DFT results

Formula; Symmetry; Case; Theory; Remark; ΔE_sub [eV]
Ga2Ru2YC; No. 123; Ag atom occupying a Ru lattice site, sublattice concentration 1/8; r²SCAN; -; 2.8
fergusonite NbLuO4; -; La atom occupying a Lu lattice site, sublattice concentration 1/4; HSE; doubtful: it includes the strain energy of another functional's geometry; 0.3
Ti2Pd5; P-1; Zr substituting for Ti, 1 in 8; HSE; -; -0.4
ordered Pb3SnS3.5Se0.5; No. 47; Cu atom occupying a Sn lattice site, sublattice concentration 1/4; N12; doubtful: the cell's symmetry or starting geometry may have kept it from a lower structure; 1.5
TiMo11; C2/m; Hf substituting for Mo (site 4 of 5), 1 in 33; GGA-PBEsol; -; 0.1
SnZrS3Se; No. 31; Ga atom occupying a Sn lattice site, sublattice concentration 1/4; SevenNet-0 (machine-learned potential); doubtful: it includes the strain energy of another functional's geometry; 0.2
SnCd2S2Se; No. 156; As atom occupying a Se lattice site, sublattice concentration 1/4; WC; doubtful: it includes the strain energy of another functional's geometry; 1.0
Ta2TiSi2C5; P3m1; N substituting for C (next to 4 Si), 1 in 15; HSE; -; -0.9
Al5Co2Rh2Ru; No. 8; Cd atom occupying an Al lattice site (next to 6 Al, 3 Co, 4 Rh and 1 Ru), sublattice concentration 1/15; HSE; -; 2.9
BiPd2Te3; No. 164; As atom occupying a Bi lattice site, sublattice concentration 1/6; SOGGA; -; 0.3
MnPbMg2O6; No. 146; Li atom occupying a Mg lattice site (site 1 of 2), sublattice concentration 1/8; MS-PBEl; doubtful: it includes the strain energy of another functional's geometry; 3.4
CaH2PbO2Br2; No. 8; Cl atom occupying a Br lattice site (site 2 of 2), sublattice concentration 1/8; r²SCAN; -; -0.3